First-principles data

Hf2TaC3 in Immm, (130) surface
functional: r2SCAN meta-GGA
work function: 3.48 eV

NiCuZn2 in Pmmn, (211) surface, no spin
functional: r2SCAN meta-GGA
work function: 4.72 eV